Computed values

Q: What does DFT (r2SCAN) give for Mn at the Σ = 9 (221)[1-10] symmetric tilt grain boundary in fcc Ir (substituted for Ir, areal solute concentration 1.13 atoms/nm²)?
A: The shortest Mn–Ir interatomic distance is 2.66 Å, the q_Bader(Mn solute) is 1.03 e, the extra boundary-normal displacement of the grains compared with the clean boundary (positive = expansion) is -0.01 Å and the magnetic moment at the Mn solute site is 3.50 μB.